Computed values

Compound; Symmetry; System; Theory; Density of states within about 0.4 eV of the Fermi level [states/eV per atom]
hexagonal ZrN; P63/mmc; neutral hydrogen interstitial (H_{i}), calculated in a cell of 36 atoms; DFT (LDA); 0.257
hexagonal WTiSe2Te2; P-6m2; neutral fluorine interstitial (F_{i}), calculated in a cell of 24 atoms; DFT (LDA); 0.486